Calculated properties

Crystal & Space group & measured & Functional & Result \\
\hline
La2CuFeO6 & #148 & - & r2SCAN+U & ρ 6.94 g/cc \\
BiAs2Te3I3 & #12 & - & r2SCAN+rVV10 & ρ 5.38 g/cc; energy above the lowest-energy combination of other phases 73 meV atom⁻¹; crystal binding energy relative to isolated atoms 2.44 eV/atom \\
RaIn2Po4 & #125 & - & r2SCAN meta-GGA & ρ 7.16 g/cc; energy above the lowest-energy combination of other phases -45 meV atom⁻¹; crystal binding energy relative to isolated atoms 2.91 eV/atom \\
Rb5Au3O2 & #55 & - & r2SCAN+rVV10 & ρ 6.03 g/cc; energy above the lowest-energy combination of other phases 10 meV atom⁻¹; crystal binding energy relative to isolated atoms 2.92 eV/atom \\
double perovskite Rb2NaInF6 & - & - & r2SCAN meta-GGA & ρ 4.33 g/cc; crystal binding energy relative to isolated atoms 4.04 eV/atom \\
ordered Hf0.5Zr0.5 & #47 & - & r2SCAN meta-GGA & ρ 9.91 g/cc; energy above the lowest-energy combination of other phases 41 meV atom⁻¹; crystal binding energy relative to isolated atoms 6.01 eV/atom; total DOS at the Fermi energy 0.71 per eV per atom \\
RbCuBr3 & #60 & - & r2SCAN meta-GGA & ρ 4.24 g/cc; energy above the lowest-energy combination of other phases 7 meV atom⁻¹; crystal binding energy relative to isolated atoms 2.79 eV/atom \\
Cs2CrBr4 & #64 & - & DFT (PBE) & ρ 3.94 g/cc; energy above the lowest-energy combination of other phases 32 meV atom⁻¹; crystal binding energy relative to isolated atoms 2.93 eV/atom \\
BAsO3 & Pbcm & - & r2SCAN+rVV10 & ρ 3.61 g/cc; energy above the lowest-energy combination of other phases 61 meV atom⁻¹; crystal binding energy relative to isolated atoms 5.46 eV/atom \\
BaLaMgSbO6 & #11 & - & r2SCAN meta-GGA & ρ 6.59 g/cc; energy above the lowest-energy combination of other phases -28 meV atom⁻¹; crystal binding energy relative to isolated atoms 5.58 eV/atom \\
monoclinic Y2WO6 & - & Y2WO6 (P21/m): density 6630 kg/m³ & r2SCAN meta-GGA & ρ 6.79 g/cc; energy above the lowest-energy combination of other phases -52 meV atom⁻¹; crystal binding energy relative to isolated atoms 7.02 eV/atom \\
Cs4IrO4 & #12 & - & r2SCAN meta-GGA & ρ 5.86 g/cc; energy above the lowest-energy combination of other phases -72 meV atom⁻¹; crystal binding energy relative to isolated atoms 3.70 eV/atom \\